1. Na2FeGeS4 (No. 82): HSE computed least direct gap 2.84 eV
2. C13H13Cl2NO (No. 4): r2SCAN+rVV10 electrons per atom (filled shells, C 2p) 2.8, band centre from the valence band top (filled shells, C 2p) -4.74 eV, electrons per atom (filled shells, H 1s) 0.7, band centre from the valence band top (filled shells, H 1s) -5.14 eV, electrons per atom (filled shells, O 2p) 4.3, band centre from the valence band top (filled shells, O 2p) -3.87 eV
3. Ba3EuBr4F4 (No. 99): r2SCAN+rVV10 magnetisation 0.28 T
4. Rb2NiWS4 (rubidium nickel tungsten sulfide) (No. 70): r2SCAN+rVV10 electrons per atom (filled shells, Rb 4p) 6.0, band centre from the valence band top (filled shells, Rb 4p) -11.54 eV, electrons per atom (filled shells, Ni 3d) 8.8, band centre from the valence band top (filled shells, Ni 3d) -1.41 eV, electrons per atom (filled shells, W 5d) 4.8, electrons per atom (filled shells, S 3p) 4.7
5. Ta2FeRu5B2 (P4/mbm): r²SCAN elastic constant (C11) 481 GPa, elastic constant (C12) 208 GPa, elastic constant (C13) 183 GPa, elastic constant (C33) 501 GPa, elastic constant (C44) 161 GPa, elastic constant (C66) 165 GPa
6. Pu2Cl5 (plutonium chloride) (No. 15): r2SCAN+rVV10 volume 25.2 Å³/atom
7. intermetallic ZrZnInGa (No. 47): r²SCAN permittivity at 633 nm (ε1) 17, permittivity at 633 nm (ε2) 30
8. CuI3 (copper iodide) (No. 2): r2SCAN+rVV10 electrons per atom (filled shells, Cu 3d) 9.6, band centre from the Fermi level (filled shells, Cu 3d) -2.41 eV, electrons per atom (filled shells, I 5p) 5.2, band centre from the Fermi level (filled shells, I 5p) -2.50 eV